Simulation summary

Q: What does DFT (r2SCAN) give for Mn solute atom in the Σ9 (114)/[11̄0] symmetric tilt GB of face-centred cubic Cu (one solute per 1.08 nm² of GB, occupying the Cu site that is most compressed) (remark: this method missed its lab check)?
A: The energy of the segregated solute minus that of the solute on a substitutional site in bulk Cu is 0.09 eV.